Crystal; Case; Method; Remark; Result
nitrogen substituting for oxygen in amorphous InGaZnO4; on the O site with neighbors In (2.06 Å), Zn (2.16 Å), In (2.21 Å) and In (2.24 Å) in the pristine host; HISS; "a learned potential made the glass; not checked against measurements, and a related check on crystals missed; a single hole may be bound too weakly; one site in one model; includes a lasting rearrangement of the glass"; effective correlation energy U_eff 0.84 eV
O2 interstitial in amorphous In-Ga oxide with a cation ratio of In:Ga = 1:1; site: beside a void, form at q = 0: triplet O2, metal bonds: none on either O; HSE06 hybrid DFT; "a learned potential made the glass; not checked against measurements, and a related check on crystals missed; one site in one model"; effective correlation energy U_eff -0.13 eV
near-interface N vacancy in Si4O5N2/Si(001); 3.7 Å from interface 2 in a-Si4O5N2, coordinated by 3 Si; r2SCAN meta-GGA; "one site in one model; the defect moves or rebonds away from this site; the same calculation in HSE06 missed its lab check"; U_eff (q = 0) -0.90 eV
O-site N in amorphous In-Ga mixed oxide ([In]:[Ga] = 1:2); 3-site average, replaced O surrounded by 1 In and 2 Ga; HSE06 hybrid DFT; "a learned potential made the glass; not checked against measurements, and a related check on crystals missed; a single hole may be bound too weakly"; effective correlation energy U_eff 0.26 eV
a-Ga2O3 with interstitial O; peroxo species when q = 0, r(O–Ga) = 1.93, 1.96 Å and, for the partner atom, r(O′–Ga) = 2.03, 2.12 Å; HISS; "a learned potential made the glass; not checked against measurements, and a related check on crystals missed; a single hole may be bound too weakly; one site in one model; a lower form of another sort isn't counted"; effective correlation energy U_eff -1.23 eV
O at an interstitial site in amorphous In-Zn oxide (In:Zn = 1:3 at. ratio); at a site where it rests at charge 0 as a peroxide ion, with O bonded to Zn at 1.98 Å, In at 2.13 Å, and O bonded to Zn at 1.95 Å, Zn at 2.16 Å, Zn at 2.19 Å; HISS; "a learned potential made the glass; not checked against measurements, and a related check on crystals missed; a single hole may be bound too weakly; one site in one model"; effective correlation energy U_eff -0.40 eV
O at an interstitial site in amorphous Ga-Zn oxide (Ga:Zn = 1:5 at. ratio); peroxo species when q = 0, r(O–Zn) = 1.94, 2.00 Å and, for the partner atom, r(O′–Zn) = 1.96, 1.97 Å; HSE06 (relaxed in HSE06); "a learned potential made the glass; not checked against measurements, and a related check on crystals missed; one site in one model"; effective correlation energy U_eff -0.55 eV
interstitial H near the interface of Al2O3 on GaN(0001); 0.8 Å into the GaN from interface 2, the N face, (000-1), of GaN against Al2O3, bonded to 1 N at charge +1, bonded to 3 Al at charge -1; HSE06 hybrid DFT; "one site in one model; the H stays a proton, with its electrons on the stack's own atoms; its depth differs with its charge; this method missed its lab check"; U_eff (q = 0) -3.23 eV
intact O2 molecule in the interstitial space of amorphous In–Ga–Zn oxide (In/Ga/Zn = 4/1/1); at a void-edge site hosting molecular O2 (S = 1) at q = 0, one O coordinated to In at 2.59 Å and the other to no metal; HISS; "a learned potential made the glass; not checked against measurements, and a related check on crystals missed; one site in one model"; effective correlation energy U_eff 0.69 eV
SiO2/Si(001) (model 4); Si dangling bond (backed by three Si, a centre of the Pb family) near the interface, 1.3 Å from interface 1 on the Si side; TASK; "one site in one model; the same calculation in HSE06 failed its lab check"; U_eff (q = 0) 1.20 eV
peroxy linkage formed by self-trapped holes (charge state +2) in an amorphous oxide of In and Zn in the atomic ratio 2:1; residing within a few Å of oxygen at the upper edge of the valence band, initially 1.89, 1.90, 1.94 and 2.02 Å from its bonded zinc atoms; HSE06 (relaxed in HSE06); "a learned potential made the glass; not checked against measurements, and a related check on crystals missed; one site in one model; includes a lasting rearrangement of the glass; a lower form of another sort isn't counted"; effective correlation energy U_eff -1.05 eV
intact O2 molecule in the interstitial space of amorphous In–Ga–Zn oxide (In/Ga/Zn = 1/1/2); site: beside a void, form at q = 0: triplet O2, metal bonds: none on either O; HISS; "a learned potential made the glass; not checked against measurements, and a related check on crystals missed; one site in one model"; effective correlation energy U_eff 0.95 eV
O vacancy near the interface of SiO2 on the polar faces of GaN; GaN(0001)/a-SiO2, Ga face, interface 1, 0.7 Å into a-SiO2, site coordinated by 2 Ga + 1 Si; HSE06 hybrid DFT; "one site in one model; includes a wider rearrangement of the stack; this method missed its lab check"; U_eff (q = -1) 0.52 eV
H interstitial near the amorphous Al2O3/amorphous InGaZn4O7 interface; site in a-InGaZn4O7 at 3.9 Å from interface no. 2, bound to 1 O in the +1 state and to 1 In plus 1 Zn in the -1 state; HISS; "one site in one model; includes a wider rearrangement of the stack; its depth differs with its charge; the same calculation in HSE06 missed its lab check"; U_eff (q = 0) -3.84 eV
N on O's site in amorphous In-Ga-Zn oxide (In:Ga:Zn = 1:1:4); at an O site originally bonded to Zn at 1.94 Å, Zn at 1.99 Å, Zn at 2.01 Å, Zn at 2.02 Å; DD-PBE0; "a learned potential made the glass; not checked against measurements, and a related check on crystals missed; a single hole may be bound too weakly; one site in one model; may include the glass's own relaxation; includes a lasting rearrangement of the glass"; effective correlation energy U_eff 0.00 eV
O interstitial in 1:3:2 (In:Ga:Zn) amorphous In-Ga-Zn oxide; site with a peroxo group for q = 0, binding Ga (1.89 Å) and In (2.13 Å) through one O, Ga (1.93 Å) and In (2.55 Å) through the other; HISS; "a learned potential made the glass; not checked against measurements, and a related check on crystals missed; a single hole may be bound too weakly; one site in one model"; effective correlation energy U_eff -1.31 eV